First-principles data

crystal	symmetry	system	method	remark	result
SnWTe4	Imma	-	DFT-PBEsol	-	DOS within ~0.4 eV of EF 0.534 states/eV per atom
TaCu2LaBa2O8	P4/mmm	neutral Cu monovacancy, 28-atom cell	DFT (r2SCAN)	-	DOS within ~0.4 eV of EF 0.239 states/eV per atom
TaWMo3P5	P3m1	Se substituting for P (site 5 of 5), 20% Se	DFT (r2SCAN)	-	DOS within ~0.4 eV of EF 0.489 states/eV per atom
NbWTe4	P-6m2	neutral Te vacancy (next to 3 Nb), 24-atom cell	DFT (LDA)	-	DOS within ~0.4 eV of EF 0.278 states/eV per atom
ordered Si1.5Ge0.5C	Cm	-	GFN1-xTB (tight binding)	doubtful: it relaxed to a cell whose proportions differ from the given one's by over 8%	DOS within ~0.4 eV of EF 0.105 states/eV per atom; energy relative to the composition-weighted average of SiGe and SiC in their Imm2 forms 115.9 meV per atom
MoReS2Te2	Imm2	neutral S vacancy (next to 1 Mo and 2 Re), 24-atom cell	DFT-PBE	-	DOS within ~0.4 eV of EF 0.469 states/eV per atom
NbWO4	P-6m2	neutral O vacancy (next to 3 W), 24-atom cell	BLYP	doubtful	DOS within ~0.4 eV of EF 0.349 states/eV per atom
cubic SiP2	-	P-site C, 1 in 16	DFT (r2SCAN)	-	DOS within ~0.4 eV of EF 0.151 states/eV per atom
rocksalt VC	-	vanadium-site Zr, 1 in 16	DFT-PBEsol	-	DOS within ~0.4 eV of EF 0.529 states/eV per atom
ordered Hf0.5Zr0.5C	P4/mmm	C-site N (next to 2 Hf and 4 Zr), 1 in 16	DFT-PBE	-	DOS within ~0.4 eV of EF 0.153 states/eV per atom
IrTiO4	Cmmm	neutral Ir monovacancy, 24-atom cell	DFT-PBEsol	-	DOS within ~0.4 eV of EF 0.510 states/eV per atom
Mg3Au	P63/mmc	under -0.8% of biaxial strain in the (0001) plane	PW91	-	DOS within ~0.4 eV of EF 0.293 states/eV per atom
CsCl-type SiCo	Pm-3m	-	DFT (r2SCAN)	doubtful	DOS within ~0.4 eV of EF 0.289 states/eV per atom; spin polarization ratio near the Fermi energy -33.52 %
ordered Hf0.25Zr0.5Ti0.25N	P4/mmm	-	DFT-PBE	-	DOS within ~0.4 eV of EF 0.387 states/eV per atom
ordered Hf0.5Ti0.5N	P4/mmm	neutral Ti monovacancy, 32-atom cell	BLYP	-	DOS within ~0.4 eV of EF 0.395 states/eV per atom
Pb2Ag5O6	P-31m	Pb-site As, 25% As	PBE+D3(BJ)	-	DOS within ~0.4 eV of EF 0.098 states/eV per atom
Co3Fe	Pm-3m	-	DFT (LDA)	-	DOS within ~0.4 eV of EF 1.359 states/eV per atom; spin polarization ratio near the Fermi energy -31.93 %; maximum site-projected spin moment 2.486 μ_B
Ti2NF2Br	Pmmm	-	DFT (r2SCAN)	-	DOS within ~0.4 eV of EF 0.360 states/eV per atom
Cu3SbSe4	I-42m	Se-site S, 1 in 16	DFT-PBE	-	DOS within ~0.4 eV of EF 0.443 states/eV per atom
GaSbP6	R3m	under +2% of biaxial strain in the (0001) plane (on the ordered crystal's own axes)	DFT (r2SCAN)	-	DOS within ~0.4 eV of EF 0.169 states/eV per atom
Mo3VN4	P-3m1	N-site F (next to 6 Mo), under -1% of biaxial strain in the (0001) plane, 25% F	DFT (LDA)	-	DOS within ~0.4 eV of EF 0.504 states/eV per atom
Si6C5Ge	P1	-	rVV10	-	DOS within ~0.4 eV of EF 0.083 states/eV per atom
sudovikovite (PtSe2)	-	under +2.4% of biaxial strain in the (0001) plane	PBE+D3(BJ)	-	DOS within ~0.4 eV of EF 0.271 states/eV per atom
NbTiC2	P4/mmm	-	DFT-PBEsol	-	DOS within ~0.4 eV of EF 0.314 states/eV per atom
MoTiS4	R3m	S-site P (site 2 of 4), 1 in 16	rev-vdW-DF2	-	DOS within ~0.4 eV of EF 0.255 states/eV per atom
AgAl	Pm	neutral Ag vacancy (site 4 of 4), 32-atom cell	DFT-PBEsol	-	DOS within ~0.4 eV of EF 0.322 states/eV per atom
NbTaHfC3	P-3m1	Hf-site Sc, 1 in 6	WC	-	DOS within ~0.4 eV of EF 0.277 states/eV per atom
In3NPSb	P3m1	neutral P-on-Sb antisite defect, 24-atom cell	DFT-PBEsol	-	DOS within ~0.4 eV of EF 0.192 states/eV per atom
fcc La	Fm-3m	substitutional Li atom, 1 in 27	DFT (r2SCAN)	doubtful: the cells may differ in a second way, such as a distortion that only some of them made, so their differences needn't come from the stated change	DOS within ~0.4 eV of EF 1.487 states/eV per atom
MoWNb	P3m1	neutral Mo monovacancy, 27-atom cell	r2SCAN+D3(BJ)-ATM	-	DOS within ~0.4 eV of EF 0.612 states/eV per atom
CuCrSe2	R3m	Co substituting for Cu, 14.3% Co	DFT (LDA)	-	DOS within ~0.4 eV of EF 0.399 states/eV per atom; spin polarization ratio near the Fermi energy 13.22 %; net spin magnetic moment per cell 22.93 μ_B; maximum site-projected spin moment 3.015 μ_B
Ni6ScC2S2	Pm	-	DFT-PBE	-	DOS within ~0.4 eV of EF 0.549 states/eV per atom